Compound  Space group  Case  Theory  Remark  Energy per atom referenced to the Pmmn structure [meV per atom]
orthorhombic Au3Cu  Imm2  -  EAM (force field)  -  12.60
rhombohedral MgO2Zn  R-3m  -  rigid-ion Morse (force field)  -  -0.12
cubic CuPt  Pm-3m  -  LDA  doubtful: it includes the strain energy of another functional's geometry  -21.94
tetragonal Au2CuIn  I-4m2  -  r2SCAN+SOC  doubtful: it includes the strain energy of another functional's geometry  8.38
MoNi3  Pm-3n  -  RPA@r2SCAN  -  78.42
rhombohedral Cu3Pb  R-3m  -  MS-B86bl  doubtful: it includes the strain energy of another functional's geometry  -28.99
hexagonal LiOTl  P63mc  -  MACE-MPA-0+D3(BJ) (machine-learned potential)  -  100.0
orthorhombic Ag3Sn  Imm2  -  MACE-MPA-0 (machine-learned potential)  -  32.73
orthorhombic Cu3Mo  Pmmm  -  MACE-MPA-0 (machine-learned potential)  doubtful: it relaxed to a cell whose proportions differ from the given one's by over 8%  -111.3
RhPd3  C2/m  -  PET-OMat-S (machine-learned potential)  -  -39.50
orthorhombic Au2InSn  Pmmn  initialized in the P21/m phase  LDA  doubtful: it includes the strain energy of another functional's geometry  0.010